| Crystal | Symmetry | Case | Method | Remark | Result |
|---|---|---|---|---|---|
| Ir2Zr3Ho(1 0 0) surface | No. 26 | - | r2SCAN | - | surface energy σ 1.71 J/m^2 |
| Cd2PdY(1 7 0) surface | No. 63 | - | r2SCAN | - | WF 3.55 eV |
| Er2WO6 | P2/c | - | r2SCAN | - | atomic volume 12.1 Å^3/atom |
| NbHf2C2(1 1 -1) surface | No. 15 | - | r2SCAN | - | WF 3.53 eV |
| BaHo2Te4 | Pnma | - | r2SCAN+rVV10 | - | D_calc 6.63 g/cm³; decomposition energy (negative if stable) -42 meV per atom |
| Ca3NiZr4As8O32 | No. 42 | - | B3LYP | the magnetic order is undecided | largest local moment 1.73 μB; magnetic polarization J 0.04 T |
| NaRb2SbSe4 | No. 121 | - | HSE06 | - | calculated smallest valence-to-conduction band separation at the same k-point 2.46 eV |
| AgPt4Mg(1 3 1) surface | No. 65 | - | r2SCAN | on (131), nearest to Pt | EFS(CH4 dissociation, adjacent fragments, r²SCAN) 0.42 eV |
| Al2PbS4 | No. 66 | - | r2SCAN | - | calculated bandgap 3.04 eV |
| Ba2CuO2I | P21/m | (10-2) surface | r2SCAN+rVV10 | may be polar | surface energy σ 0.59 J/m^2 |
| TaV15P64 | C2 | - | r2SCAN | - | heat of formation -0.44 eV/atom |
| sulvanite Cu3NbTe4 | P-43m | - | the study of doping limits (r2SCAN, against HSE06's band edges) | - | n-type dopability limit below the conduction-band minimum (CBM) 0.03 eV; VBM-referenced Fermi energy at the hole-doping limit -0.31 eV |
| Hf4TiN4 | I4/m | - | r2SCAN | - | D_calc 12.13 g/cm³; decomposition energy (negative if stable) 53 meV per atom; cohesive energy of the solid 7.19 eV/atom; electronic density of states at the Fermi level N(EF) 0.40 per eV per atom |
| Ag16Cu8OsO32P7 | No. 1 | - | r2SCANh | - | heat of formation -1.18 eV/atom |
| Heusler Co2MnGa | Fm-3m | - | r2SCAN | - | average energy of a set of vacancies 1.02 eV |
| La4Te2I3 | No. 164 | - | r2SCAN+rVV10 | - | atomic volume 36.6 Å^3/atom |
| Ag2BaF4 | No. 62 | - | HSE06 | - | calculated smallest valence-to-conduction band separation at the same k-point 3.19 eV; calculated band gap with SOC 3.14 eV |
| Pt32O | No. 221 | spin polarization neglected | r2SCAN | - | D_calc 20.73 g/cm³; cohesive energy of the solid 5.49 eV/atom; electronic density of states at the Fermi level N(EF) 1.833 per eV per atom |
| InGa3N4 | P-43m | - | r2SCAN | - | r2SCAN electronic dielectric constant 6.15 |
| Ag2GeTeS2 | No. 9 | - | r2SCAN | - | heat of formation -0.23 eV/atom |
| In3PtNa3O8 | No. 12 | - | G0W0 with spin-orbit coupling | - | calculated bandgap 3.67 eV |
| Zn2TaN3 | P63mc | - | r2SCAN | - | D_calc 7.81 g/cm³; decomposition energy (negative if stable) 11 meV per atom; cohesive energy of the solid 4.89 eV/atom |
| Zn3Ag2Ca | No. 65 | - | r2SCAN | - | atomic volume 18.5 Å^3/atom |
| Rb2SrSe2O6 | No. 166 | - | HSE06 | - | calculated bandgap 5.14 eV |